First-principles data

At the DFT-LDA level, Mn₂CoB₂ (No. 65) (remark: doubtful: it includes the strain energy of another functional's geometry) shows a ΔHf of -0.33 eV/atom. According to r²SCAN, Sc2Co3Cu4 (Fmmm) has a ΔHf of -0.24 eV/atom. At the HSE level, Ir₄Zn₅ (No. 139) (remark: doubtful: it includes the strain energy of another functional's geometry) shows a ΔHf of -0.18 eV/atom. At the r²SCAN level, nickel selenide (No. 136) shows a ΔHf of -0.29 eV/atom. In the lab, NiSe (phase not stated) shows a formation enthalpy of -74.893 kJ/mol. At the optB86b-vdW level, Hf₃TiV₂Si₄Ge₂ (No. 25) (remark: doubtful: it includes the strain energy of another functional's geometry) shows a ΔHf of -0.36 eV/atom. According to HSE, YSc₂S₃ (No. 164) (remark: doubtful: it includes the strain energy of another functional's geometry) has a ΔHf of -2.08 eV/atom. At the rVV10 level, Nb₃VSe₈ (No. 44) shows a ΔHf of -0.75 eV/atom. According to MACE-MPA-0 (machine-learned potential), Ti₃Fe₄Ga (No. 123) has a ΔHf of -0.36 eV/atom. At the r²SCAN+SOC level, HfTi₃C₂N₂ (No. 99) (remark: doubtful: it includes the strain energy of another functional's geometry) shows a ΔHf of -1.48 eV/atom. At the r²SCAN level, BaMgAg (No. 129) shows a ΔHf of -0.19 eV/atom. At the HSE level, ordered Al₁.₅In₀.₅O₃ (No. 12) shows a ΔHf of -2.58 eV/atom. At the r²SCAN level, Hf3Ni2Si4 (C2/m) shows a ΔHf of -0.80 eV/atom. At the HSE level, TaFeGe (No. 189) (remark: doubtful: it includes the strain energy of another functional's geometry) shows a ΔHf of 0.14 eV/atom. At the HSE level, BaLaZn₂Si₂ (No. 164) (remark: doubtful: it includes the strain energy of another functional's geometry) shows a ΔHf of -0.56 eV/atom. At the HSE level, RuCo₂PtAl₄ (No. 166) (remark: doubtful: it includes the strain energy of another functional's geometry) shows a ΔHf of -0.76 eV/atom. At the GGA-PBEsol level, La2Pd2Si3Ge (Amm2) shows a ΔHf of -0.93 eV/atom.